Simulation summary

DFT (PBEsol) gives the (001) surface of W2Mo (space group Cmcm) (4.5 Å film) a computed band gap of 0.00 eV.
r2SCAN meta-GGA gives substitutional indium on the mercury site (next to 2 Cl) in K$_2$Hg$_2$SO$_3$Cl$_4$ (space group P2$_1$/m) (1 in 4) a lattice constant a of 9.623 Å, a lattice constant b of 5.927 Å, a lattice constant c of 10.41 Å, a mean distance from the doped site to its 2 nearest neighbours of 2.609 Å and a change in volume per atom of 1.355 %.
HSE06 hybrid DFT predicts that Sc$_7$Co$_2$Se$_2$ (space group Imm2) has a computed band gap of 0.00 eV.
PET-OMat-S (machine-learned potential) gives substitutional carbon on the boron site in Sc$_2$Ni$_6$B (space group Fm$\bar{3}$m) (1 in 4) a substitution energy of 1.14 eV.
DFT (PBEsol) gives the (101) surface of Hf4SnGe (space group P4/mcc) (4.2 Å film) a work function of 4.01 eV.
HSE06 hybrid DFT gives substitutional lead on the thallium site in KTlTe$_2$ (space group I4/mcm) (1 in 8) (remark: doubtful) a substitution energy of 0.12 eV.
HISS predicts that the (100) YZnNiGe$_2$ surface (space group I$\bar{4}$m2) (8.0 Å film) (remark: doubtful: it includes the strain energy of another functional's geometry) has a surface energy of 1.48 J/m2.
optB88-vdW gives the (001) surface of PdAu2Cu2Zn2 (space group C2/m) (12.5 Å film) a work function of 4.60 eV.
r2SCAN meta-GGA gives Ti$_5$Hf$_2$C$_2$N$_5$ (space group P$\bar{1}$) a lattice constant a of 3.096 Å, a lattice constant b of 6.887 Å and a lattice constant c of 7.530 Å.
r2SCAN meta-GGA predicts that the (11$\bar{2}$0) IrB$_3$ surface (space group P$\bar{6}$m2) (7.3 Å film) has a surface energy of 2.02 J/m2.
r2SCAN meta-GGA gives the (110) Hf$_2$NiAg$_3$ surface (space group P4mm) (9.7 Å film) a density of states within about 0.2 eV of the Fermi level of 0.526 states/eV per atom, a spin polarisation near the Fermi level of -0.15 % and a largest spin moment on one atom of 0.182 μB.
HSE06 hybrid DFT predicts that ordered CaLaAl$_{0.5}$Ga$_{0.5}$S$_4$ (space group Pm) has a volume of 23.6 Å³/atom.